Compound & Symmetry & Functional & Result \\
\hline
Ag2CuIn & No. 216 & DFT (r2SCAN) & density 9.648 g/cm^3; nearest-neighbor distance averaged over all atoms 2.803 Å; unit-cell parameter a 6.474 Å; mean bond length between the Cu site and its 10 nearest neighbours 2.890 Å \\
Zn4SeTe3 & No. 160 & DFT (r2SCAN) & density 5.542 g/cm^3; nearest-neighbor distance averaged over all atoms 2.572 Å; unit-cell parameter a 4.250 Å; lattice parameter c 41.56 Å; mean bond length between the Zn site and its 4 nearest neighbours 2.602 Å \\
TiGe3O8 & No. 21 & DFT (r2SCAN) & density 5.093 g/cm^3; nearest-neighbor distance averaged over all atoms 1.893 Å; unit-cell parameter a 5.259 Å; lattice parameter b 9.286 Å; lattice parameter c 5.258 Å; mean nearest-neighbour (NN) distance of titanium for a coordination number of 6 1.943 Å \\
SrSn2N2 & No. 166 & r2SCAN+D3(BJ) & density 6.073 g/cm^3; nearest-neighbor distance averaged over all atoms 2.382 Å; unit-cell parameter a 3.439 Å; lattice parameter c 28.28 Å; mean bond length between the Sr site and its 6 nearest neighbours 2.606 Å \\